DFT results

DFT-PBEsol predicts that the (100) surface of VPd5 in Cmmm (7.7 Å film) has a surface energy γ of 2.06 J m⁻².